Calculated properties

DFT (r2SCAN) predicts that cubic Pd2Zr4N (100) in Fd-3m has a specific surface energy of 2.1 J m-2. r²SCAN+U+rVV10 gives monoclinic NiSrO3 (20-1) in C2/m (ISPIN = 1) (remark: may be polar) a specific surface energy of 1.6 J m-2.